Relaxed structures from a DFT study of interstitial Zn near the interface of amorphous HfO2 on amorphous In3GaZn2O8

They can include metastable forms and reference structures, such as a clean host or a free molecule. Learned potentials proposed many of the starting structures, and made any amorphous part.

A periodic cell (Ga20Hf80In60O320Zn41, charge +2), relaxed in HSE06:
521
Lattice="11 11 0 -11 11 0 0 0 26.6804" pbc="T T T"
O 4.007 5.661 0.206
In 1.774 9.175 0.157
In 1.694 20.222 0.199
O 4.342 16.757 0.309
O -5.941 10.962 0.522
O 5.021 11.033 0.53
O -7.543 8.275 0.698
O 3.545 8.254 0.685
Ga 0.693 3.906 0.815
O 0.849 7.3 0.772
Ga 0.799 15.081 0.765
In -1.375 1.703 0.932
O -0.587 5.273 0.946
In -1.428 12.881 0.929
O -0.535 16.393 0.908
Zn -5.846 12.805 1.147
Zn 5.026 12.892 1.127
O 0.399 18.761 1.067
O -3.935 5.361 1.437
O 7.388 9.657 1.446
Zn -4.044 7.424 1.457
Zn 6.925 7.498 1.497
O -3.585 9.644 1.515
O -4.03 16.352 1.475
O -1.994 7.396 1.567
O -2.141 18.366 1.56
In -1.45 9.487 1.802
O 0.67 9.976 1.782
In -1.395 20.386 1.771
O 0.579 2.437 1.913
O 1.903 4.964 1.926
In -9.05 11.872 1.895
In 1.808 11.865 1.916
O 0.568 13.553 1.89
O 0.697 21.18 1.858
In -6.166 9.481 1.965
In 4.814 9.531 1.954
O 1.904 16.053 1.981
In 3.727 6.509 2.12
In 3.643 17.508 2.083
Zn 7.174 11.399 2.293
In -2.102 5.216 2.411
Ga 0.754 6.365 2.434
Zn -3.778 11.383 2.396
O -7.413 13.12 2.401
O 3.49 13.104 2.41
Zn 5.938 15.156 2.408
In -2.118 16.301 2.365
Ga 0.712 17.468 2.389
O 9.196 11.364 2.488
O -1.754 11.463 2.499
O 6.443 13.302 2.493
Zn -5.008 15.107 2.524
O -4.533 13.274 2.552
O -1.841 14.237 2.746
O -1.805 3.159 2.819
O -5.629 7.599 2.751
O 5.365 7.643 2.784
O -7.895 10.384 2.933
O 3.029 10.38 2.904
O 2.127 7.314 3.225
O 2.105 18.362 3.24
Zn 3.039 3.765 3.262
Zn 3.013 14.786 3.26
O 4.595 5.023 3.423
O 4.585 16.018 3.417
O 5.714 10.708 3.537
O -5.258 10.685 3.562
O -0.519 6.024 3.666
In 1.493 9.189 3.706
O -0.525 17.002 3.654
In 1.5 20.243 3.692
Zn 4.136 11.827 3.834
O -0.758 9.118 3.886
Zn -6.815 11.815 3.876
O -0.754 20.089 3.871
Zn -3.182 13.45 4.005
Zn 7.733 13.428 3.983
In 0.004 14.317 3.981
In -0.007 3.254 4.061
O -3.132 16.624 4.246
O 0.632 1.223 4.347
O -3.105 5.628 4.255
O 0.664 12.229 4.27
In 9.893 11.081 4.547
In -1.077 11.115 4.566
O 1.835 4.007 4.705
In -5.268 6.576 4.662
In 5.758 6.594 4.696
In -1.791 7.408 4.685
In -1.781 18.395 4.685
O -3.75 8.104 4.831
O 7.263 8.117 4.838
O 1.84 14.952 4.756
O -3.015 11.67 4.944
O 7.964 11.666 4.946
In -4.401 9.925 5.346
In 6.588 9.944 5.32
O -7.566 12.301 5.522
O 3.445 12.298 5.508
O -1.217 14.636 5.607
O -1.199 3.689 5.664
O 3.807 6.885 5.661
O 1.809 9.23 5.739
O -9.188 9.315 5.743
O -3.947 14.093 5.693
O 7.061 14.093 5.699
O 3.791 17.904 5.657
Ga -2.92 4.654 5.873
Ga -2.921 15.649 5.859
In 2.582 5.231 6.218
In 2.582 16.243 6.211
O -4.697 5.523 6.347
O -6.291 9.698 6.327
O 4.702 9.691 6.308
In -9.501 12.019 6.286
In 1.513 12.121 6.254
O -4.685 16.52 6.367
Ga 3.326 8.44 6.522
Ga -7.685 8.463 6.513
O -0.349 11.019 6.54
O 10.591 10.982 6.549
O -1.131 7.923 6.562
O -1.123 18.905 6.561
Ga -6.762 11.395 6.932
Ga 4.231 11.385 6.92
Zn -5.501 14.588 6.896
Zn 5.493 14.589 6.882
Zn 0.303 9.147 6.999
In -3.399 12.42 6.974
In 7.595 12.414 6.977
Zn 0.294 20.136 7.003
O 7.392 10.349 7.204
O -3.576 10.355 7.207
O -5.454 12.566 7.404
O 5.534 12.563 7.396
O -2.174 16.288 7.437
O 3.827 4.261 7.499
O -2.202 5.296 7.47
O 1.01 5.486 7.483
O 3.821 15.261 7.49
O 0.998 16.494 7.465
In -0.433 3.947 7.681
In -0.435 14.948 7.655
O 0.832 2.208 7.92
O -8.28 11.247 7.929
O 2.705 11.259 7.906
O 0.843 13.239 7.917
Ga -1.863 7.027 7.952
Ga -1.859 18.017 7.952
O -1.937 2.3 8.071
O -1.925 13.3 8.061
Zn -4.65 6.05 8.173
Zn -4.651 17.046 8.191
O 2.781 19.097 8.238
O 2.805 8.091 8.253
In -0.707 11.565 8.578
In 10.275 11.561 8.58
O -3.474 7.546 8.742
O 7.532 7.532 8.743
O -4.674 15.077 8.811
O 6.32 15.08 8.803
O 0.465 9.752 8.872
O 0.46 20.753 8.877
Zn 1.467 6.701 8.98
Zn 1.46 17.696 8.969
In -3.974 9.646 9.095
In 7.013 9.636 9.088
O -0.591 7.006 9.287
O -0.592 18.005 9.292
Zn -5.583 12.315 9.43
Zn 5.403 12.311 9.417
Zn -8.886 12.914 9.367
Zn 2.12 12.921 9.365
In -8.408 9.759 9.548
In 2.603 9.771 9.534
In 4.292 15.461 9.542
In 4.293 4.456 9.554
O -5.978 10.382 9.575
O 4.992 10.379 9.572
In -2.992 3.361 9.745
O -1.972 10.038 9.736
O 9.016 10.031 9.733
O -3.71 12.26 9.713
O 7.273 12.256 9.708
O -0.971 4.224 9.794
O -5.745 6.414 9.829
O 5.261 6.405 9.846
In -2.983 14.357 9.75
O -0.974 15.227 9.785
O -7.027 13.446 9.885
O 3.972 13.452 9.887
O 2.644 16.646 10.242
O 2.652 5.65 10.256
Ga -0.504 8.789 10.266
Ga -0.511 19.79 10.267
O -0.592 1.186 10.527
O -0.584 12.193 10.523
O 1.316 8.027 10.717
O 2.309 11.438 10.745
O 1.322 19.032 10.717
Ga -1.203 5.898 10.777
O -8.693 11.435 10.751
Ga -1.206 16.894 10.781
In -4.008 7.045 10.987
In 6.997 7.042 11.005
In 3.772 7.174 11.141
O 6.62 9.055 11.147
In 3.759 18.172 11.133
O 1.642 2.956 11.189
O -2.995 5.264 11.156
O -4.352 9.064 11.169
In -2.492 11.58 11.247
In 8.496 11.579 11.237
O 1.642 13.954 11.193
O -2.996 16.258 11.167
O -1.839 7.656 11.32
O -1.844 18.654 11.325
O -7.428 9.139 11.537
Ga -5.838 10.121 11.539
Ga 5.146 10.118 11.538
In -0.399 3.021 11.575
O 3.554 9.137 11.554
In -0.397 14.025 11.575
O -2.498 2.7 11.762
Zn -10.257 11.378 11.847
Zn 0.747 11.382 11.846
O -2.49 13.699 11.768
In -7.441 12.909 11.922
In 3.553 12.914 11.925
O 4.044 4.064 12.105
In 2.031 4.774 12.108
O -0.205 9.688 12.088
O 4.035 15.064 12.107
In 2.023 15.779 12.105
O -0.209 20.682 12.089
O -0.125 5.229 12.165
O -5.575 11.877 12.217
O 5.416 11.875 12.213
O -0.133 16.223 12.169
O -5.605 6.753 12.54
O 5.403 6.751 12.563
In 1.323 8.334 12.787
In 1.316 19.321 12.791
Zn -2.957 4.211 12.895
Zn -2.945 15.205 12.907
O -2.94 10.707 13.03
O 8.032 10.685 13
In -1.889 8.799 13.073
In -1.888 19.796 13.079
O -0.16 1.528 13.16
O 2.602 6.603 13.18
O -0.167 12.522 13.162
O 2.592 17.593 13.167
Ga 4.988 5.085 13.263
Ga 4.96 16.104 13.264
O -8.364 12.023 13.58
O 2.63 12.012 13.583
O -5.796 9.861 13.678
O 5.2 9.856 13.674
O -4.602 15.079 13.798
O 6.392 15.122 13.793
O -0.302 7.5 13.853
O -0.309 18.492 13.86
O 1.247 3.95 13.962
Zn -5.134 8.051 13.975
Zn 5.868 8.053 14.019
O 1.241 14.948 13.959
O -3.274 7.745 14.089
O 7.727 7.747 14.1
Hf -4.631 11.413 14.214
Hf 6.363 11.415 14.187
Zn -7.624 10.374 14.34
O -1.798 4.605 14.403
Hf -0.024 5.591 14.354
Zn 3.385 10.372 14.353
O -1.806 15.611 14.42
Hf -0.028 16.587 14.375
Hf 1.208 2.045 14.686
O -8.763 8.775 14.655
O 2.224 8.784 14.677
Zn 9.812 11.747 14.691
Zn -1.212 11.767 14.7
Hf 1.196 13.052 14.68
O 4.339 5.308 15.003
O 4.318 16.313 15.005
O -5.78 12.927 15.104
O 5.222 12.946 15.078
Hf 3.163 6.994 15.315
O -10.486 10.975 15.389
O 0.512 10.996 15.409
O -2.912 11.447 15.402
O 8.092 11.457 15.35
Hf 3.135 18.012 15.352
Zn -2.717 6.739 15.569
Zn -2.705 17.731 15.569
O -0.547 2.454 15.667
O -6.098 7.982 15.68
O 4.883 8.014 15.709
O -0.552 13.467 15.67
O 1.492 5.958 15.812
Hf -5.159 14.89 15.769
Hf 5.828 14.925 15.756
O 1.488 16.927 15.826
O -0.995 5.964 16.237
O -5.128 10.77 16.193
O 5.88 10.786 16.187
O -8.532 13.398 16.245
O 2.481 13.374 16.23
O -7.873 10.728 16.301
O 3.164 10.7 16.336
O -0.992 16.963 16.261
Hf -1.741 3.877 16.412
O -4.051 5.473 16.39
O -3.504 13.804 16.401
O 7.498 13.827 16.351
Hf -1.747 14.89 16.441
O -4.009 16.433 16.381
Hf 1.372 9.755 16.649
Hf -9.633 9.765 16.689
Hf 4.357 12.248 16.813
Hf -6.648 12.215 16.85
O 7.63 7.946 17.072
O -3.341 7.962 17.064
Hf -5.176 8.94 17.202
O 2.516 7.838 17.289
Hf 5.833 8.986 17.267
Hf -3.194 11.921 17.33
Hf 7.806 11.933 17.267
O -6.316 14.404 17.349
O 4.672 14.429 17.342
O 2.501 18.843 17.279
O -0.185 19.3 17.343
O -0.19 8.3 17.363
O 0.147 4.14 17.589
Hf 0.603 6.406 17.612
O 9.493 10.705 17.649
O 0.141 15.131 17.602
Hf 0.656 17.428 17.645
O -1.481 10.7 17.662
Hf 2.017 3.321 17.923
Hf 2.012 14.32 17.906
O -2.35 4.683 18.198
O -2.359 15.654 18.24
O -1.771 2.095 18.251
Hf -1.942 8.84 18.344
O -5.051 12.277 18.333
O 5.967 12.317 18.28
O -1.75 13.072 18.287
Hf -3.914 17.032 18.341
Hf -1.933 19.821 18.307
Hf -3.919 6.034 18.352
O -5.672 7.391 18.443
O 5.294 7.361 18.399
O -6.488 9.898 18.534
O -3.754 10.048 18.531
O 7.255 10.072 18.507
O 1.379 10.624 18.497
O -9.725 10.713 18.482
O 2.183 5.22 18.701
O 4.592 9.834 18.722
O -7.64 12.899 18.685
O 3.391 12.898 18.678
O 2.197 16.184 18.708
O 0.873 2.154 19.133
O 0.904 13.132 19.084
Hf 3.507 8.102 19.167
Hf -0.453 11.565 19.226
Hf -0.571 0.576 19.271
Hf -0.947 3.71 19.418
Hf -7.378 8.163 19.395
Hf -5.751 14.011 19.429
Hf 5.22 13.999 19.413
Hf -0.932 14.673 19.438
O -4.995 15.821 19.358
O 6.068 15.763 19.375
O -0.326 5.901 19.501
O -2.658 7.216 19.489
O -0.303 16.886 19.513
O -2.644 18.2 19.485
O 1.461 7.756 19.737
O 1.525 18.727 19.764
O -0.887 20.429 19.914
O -0.946 9.529 19.995
Hf -5.108 10.72 20.032
Hf 6.248 11.008 20.143
Hf 2.65 11.599 20.074
Hf -8.542 11.687 20.078
O 6.808 13.257 20.483
O -4.199 13.435 20.543
Hf 1.517 5.811 20.602
O 3.664 6.676 20.608
Hf 1.552 16.792 20.627
O 3.658 17.565 20.641
O -1.18 2.04 20.709
O -2.307 4.522 20.726
O 2.981 9.62 20.742
O -6.506 12.046 20.736
O -1.095 12.898 20.734
O -8.313 9.74 20.755
O 4.577 12.072 20.755
O -2.245 15.481 20.77
O -5.955 9.065 20.928
O 0.497 4.048 21.028
O 7.992 10.885 21.044
O -10.408 11.214 21.014
O 0.79 11.164 20.984
O 0.534 14.988 21.01
Hf -1.717 6.371 21.118
O -6.753 14.718 21.093
Hf -1.696 17.355 21.129
Hf 0.769 9.112 21.177
O 4.367 14.716 21.153
Hf 0.672 20.082 21.2
O -3.704 10.65 21.405
O 5.842 9.609 21.648
O 2.369 12.95 21.646
O -8.727 12.95 21.714
O 0.088 7.055 21.844
Hf 7.478 14.431 21.923
O 0.109 17.973 21.89
Hf 0.42 13.151 22.039
Hf -3.538 14.507 22.008
Hf 0.299 2.191 22.066
Hf 4.375 5.535 22.135
O -2.967 7.643 22.087
O -2.976 18.618 22.08
Hf 4.436 16.533 22.221
O -4.53 5.192 22.401
O -4.625 16.222 22.363
O 2.256 5.755 22.5
Hf 7.991 9.588 22.52
O 2.291 16.648 22.523
Hf -7.127 9.174 22.609
Hf 4.063 9.229 22.632
Hf -6.873 13.174 22.597
Hf -2.789 9.555 22.68
Hf 4.147 13.208 22.66
O -0.905 20.395 22.735
O 2.002 8.663 22.811
O -0.771 9.449 22.79
O 1.951 19.569 22.842
O -2.03 5.452 23.077
O -2.189 16.381 23.089
O -6.904 11.097 23.15
O 4.038 11.14 23.167
O 6.196 13.335 23.213
O -2.147 2.684 23.268
O 4.889 7.337 23.271
O -6.209 7.396 23.268
O -4.873 13.408 23.29
O -2.213 13.647 23.343
O 3.984 4.102 23.549
O 4.076 15.098 23.63
O 0.578 0.693 23.703
Hf 1.219 7.015 23.678
O 0.622 11.709 23.723
Hf -3.784 17.619 23.742
O 0.389 3.264 23.816
Hf -3.686 6.59 23.787
O 0.4 14.255 23.784
Hf 1.348 17.856 23.808
O 8.53 10.926 24.163
O -3.674 8.635 24.293
O 7.205 8.649 24.255
O -2.416 10.953 24.272
Hf -1.3 15.205 24.529
Hf -1.3 4.266 24.568
O -7.74 12.976 24.649
O 3.224 12.954 24.633
Hf -0.576 21.225 24.588
Hf -0.517 10.324 24.687
Hf 7.522 12.724 24.671
Hf -3.558 12.758 24.743
O 3.909 9.237 24.805
O 2.718 6.687 24.939
O -7.227 9.229 24.857
O -4.878 11.161 24.914
O 6.102 11.236 24.93
O -0.094 16.915 24.886
O -5.182 5.849 25.005
O 0.053 5.895 25.007
O -5.282 16.685 25.044
O 2.814 17.316 25.042
Hf 1.126 1.898 25.228
O 0.523 8.57 25.194
O 0.541 19.505 25.197
Hf -6.866 11.152 25.271
Hf 4.108 11.187 25.273
Hf 1.149 12.95 25.262
O -2.967 3.526 25.496
O -2.494 6.206 25.455
Hf 4.55 7.378 25.524
Hf -6.957 15.034 25.504
O -2.643 17.269 25.482
Hf -6.493 7.393 25.581
O -2.914 14.506 25.6
Hf 3.826 15.317 25.597
Hf 7.257 9.876 26.028
O -0.17 0.524 26.135
Hf -3.725 9.899 26.086
O -0.433 3.04 26.199
O 2.087 3.745 26.185
O -0.177 11.63 26.203
O -0.403 14.153 26.19
O -1.742 20.153 26.172
Zn -4.258 4.695 26.323
O -1.704 9.166 26.251
O -5.582 13.899 26.264
O 2.131 14.551 26.293
Zn -4.01 15.893 26.313
Hf -0.985 18.121 26.328
Hf -0.997 7.133 26.392
O 5.27 14.205 26.425
Zn 1.934 5.89 26.48
O -8.628 11.321 26.476
O 2.349 11.255 26.485
O 6.065 8.235 26.554
O -4.938 8.289 26.581
O 7.94 11.933 26.597
O -3.094 11.94 26.667
